DFT results

Calculations on Lu on the Y site in Y2Zn2In [P4/mbm, tetragonal] (1 in 12) with hybrid DFT (HSE06) yield an energy of substitution of 0.15 eV.

Calculations on ScPdP(10-10) [P-62m, hexagonal] (17.0 Å film) with hybrid DFT (HSE06) yield an electronic density of states near the Fermi level (within about 0.2 eV) of 0.239 states/eV per atom.

Calculations on a (100) film of RuCuAl4 (about 12 Å thick, with In for the outermost Al) with hybrid DFT (HSE06) yield a workfunction of 4.04 eV.

Calculations on Hg4SeS3 [Cm] with DFT (r2SCAN) yield an incompressibility of 55 GPa.